## (100) surface of TiN, initially bare, with 8.4 oxygen atoms added per square nanometer, recoil ejection of TiO from the surface, kick along the outward normal to the group TiO as a whole with ligands that it shared with its neighbours, which has 1 Ti-N, 3 Ti-O and 1 O-Ti bonds to the surface and whose Ti lies 0.25 Å below the highest atom, 0.71 nm² cell at 0 K, one trajectory after a recoil of 16.47 eV
r²SCAN molecular dynamics results
TiO displacement along the outward normal at t = 7.77 fs: 0.54 Å
TiO displacement along the outward normal at t = 16.13 fs: 1.06 Å
TiO displacement along the outward normal at t = 25.46 fs: 1.57 Å
TiO displacement along the outward normal at t = 34.53 fs: 2.00 Å
TiO displacement along the outward normal at t = 47.79 fs: 2.55 Å
TiO displacement along the outward normal at t = 62.43 fs: 3.04 Å